First-principles data

Q: What does HSE give for the point defect Ti$_{\mathrm{Al}}$ in wurtzite aluminium nitride (charge 0, spin 1/2, about Cs symmetry, nucleus: Al with 4 N at 1.87 to 1.90 Å, 3.13 Å from the atom with the most spin, mean of 2 alike) (remark: the isotropic part lacks core polarization)?
A: The a$_{iso}$(²⁷Al) is 10.5 MHz and the axial part b of the aluminum-27 hyperfine interaction (A∥ = A$_{iso}$ + 2b) is 0.99 MHz.